Computed values

Ga2TlLi3O6 (space group P-31m) by r²SCAN+rVV10 → E_f -1.70 eV per atom
Bi4SrTe4 (space group P-3m1) by r²SCAN+rVV10 → theoretical density 7.46 g cm⁻³, energy relative to the most stable decomposition products 40 meV per atom, cohesive energy 3.03 eV per atom, Fermi-level density of states 0.02 per eV per atom
CoKO2 (space group P4/nmm) by r²SCAN+U → shear elastic modulus 20 GPa, Young's modulus 56 GPa
TaTe4S2 (space group P1) by r²SCAN+rVV10 → E_f -0.50 eV per atom
In2K4O5 (space group P21/c) by r2SCAN → shear elastic modulus 18 GPa, Young's modulus 47 GPa
AlZnIr2 (space group Fm-3m) by r2SCAN → theoretical density 14.73 g cm⁻³, energy relative to the most stable decomposition products 8 meV per atom, cohesive energy 5.49 eV per atom, Fermi-level density of states 0.22 per eV per atom
Ga3SbAs2 (space group Imm2) by r²SCAN+rVV10 → V/N 24.4 Å3/atom
Mg3SeS2 (space group Immm) by r²SCAN+rVV10 → shear elastic modulus 55 GPa, Young's modulus 132 GPa
full-Heusler SnTiNi2 by r2SCAN → total magnetic moment per atom 0.00 μ_B/atom
HfAl2BaO6 (space group P-1) by HSE06 → calculated smallest direct band-gap energy E_g,dir 6.52 eV
Sc7In3S12 (space group P21/m) by r²SCAN+rVV10 → elongation of the equilibrium crystal shape 1.03, Wulff shape flatness 2.93, surface area fraction of the dominant form on the equilibrium crystal shape 57 %, mean surface energy of the equilibrium morphology 0.41 J m-2, formation energy at a particle size of 5 nm -1.742 eV per atom, degree of sphericity of the equilibrium crystal habit 0.73
Al2VO4 (space group Imma), (101) surface by r2SCAN → ionization potential (IP) 4.40 eV
Cd4Te3S (space group Pmm2) by HSE06 → calculated smallest direct band-gap energy E_g,dir 1.35 eV
(33-1)-oriented GaInTe3 surface (space group Cc) by r²SCAN+rVV10 → surface energy γ 0.42 J m-2
MnVP (space group P4/nmm) by r²SCAN+rVV10 → theoretical density 6.26 g cm⁻³, energy relative to the most stable decomposition products 42 meV per atom, cohesive energy 4.72 eV per atom, Fermi-level density of states 0.51 per eV per atom
V4NiMg3P16O48 (space group P2) by r²SCANh → r2SCANh band gap 1.97 eV